(110) L12 YPt3 surface by PBE → γ_surf 1.7 J/m²
WS2: monolayer WS2 with 3 S removed, structure 6111a3 by our DFT code (PBEsol) → energy referenced to the starting point -0.44 eV
Na3IrF6 [P21/c, #14] by r2SCAN → volume per atom 13 Å3/atom
PbTeI2 [P21/m, #11] by HSE06 → computed bandgap 0.0 eV
In2ThBr6 [C2/c, #15], H_i defect by the study of a defect (r2SCAN+rVV10, against HSE06's band edges) → E_f(defect) at EF = (EV + EC)/2 for the most favorable chemical potentials 1.54 eV
LiLuO2 [I41/amd, #141] by r2SCAN → volume per atom 12 Å3/atom
HgSnCl6 [R-3], (0001) surface by r2SCAN+rVV10 → γ_surf 0.2 J/m²
UAsS [P4/nmm, #129] by r2SCAN → relative area of the {001} form in the equilibrium morphology 34 %
NbVO2F6 [Amm2, #38] by r2SCAN+rVV10 → formation energy from the elements -3.1 eV atom⁻¹
LaHTe [P63/mmc], (10-11) surface by r2SCAN+rVV10 → γ_surf 0.9 J/m²
cubic double perovskite Ba2ZnUO6 by r2SCAN+rVV10 → volume per atom 15 Å3/atom
solid solution of 5 mol% MgTe in ZnTe, P-doped at a level of 10^18 cm⁻³, grown under hydrogen (10^−1 bar, 500 °C, anion share 0.4) and thermally annealed at 450 °C by VASP (PBEsol) (remark: an upper limit) → common logarithm of the compensating charge per cubic centimetre 12